Calculated properties

Formula, Space group, Case, Theory, Remark, Result, measured
Cu2MgSiS4, I-4, -, HSE, -, computed lowest direct bandgap 3.17 eV; calculated density 3.36 g/cm^3; decomposition energy (negative if stable) 10 meV per atom, "Cu2MgSiS4 (orthorhombic, Pmn21): band gap = 3.2 eV, density = 3.392 g/cm³ (from X-ray cell)"
cubic Ba2AgSb, No. 225, (110) face, r²SCAN+rVV10, -, E_surf 0.6 J m⁻², -
tetragonal Al2WO6, No. 136, copper at an interstitial site, "the study of a defect (r²SCAN, against HSE06's band edges)", -, "formation energy of the defect with the Fermi level at mid-gap, under growth conditions that favour it 1.54 eV; formation energy of interstitial Cu at mid-gap, referenced to elemental Cu 1.54 eV", -
CuAlS2, P-4m2, -, r²SCAN+rVV10, -, calculated density 3.54 g/cm^3; decomposition energy (negative if stable) 12 meV per atom; crystal binding energy relative to isolated atoms 4.46 eV/atom, "CuAlS2 (chalcopyrite, I-42d): density = 3.47 g/cm³"
tetragonal CaCu2O2, No. 141, -, r²SCAN, -, interband spacing to the next-higher band at the electron band edge 0.41 eV; smallest energy separation to the next band among states near the valence band maximum 0.00 eV; mh* along the lightest direction 1.29 mₑ; hole effective mass in the heaviest direction 4.47 mₑ; energy separation between the VBM and the opposite-spin valence band edge 0.00 eV; energy separation to the next band at the valence band maximum 0.00 eV, -
AgIn3As2S2, P-4m2, interstitial H, a hydrogen-like model (on r²SCAN+rVV10's band mass), a hydrogen-like estimate, "deepest defect transition level, from the nearer of the VBM and CBM 0.01 eV; donor ionisation energy (EC − ED) 0.01 eV", -
orthorhombic TiNb2B4, No. 71, (101) face, r²SCAN, -, E_surf 3.2 J m⁻², -
tetragonal Ta3B2, No. 127, (210) face, r²SCAN, -, vacuum work function 4.5 eV, -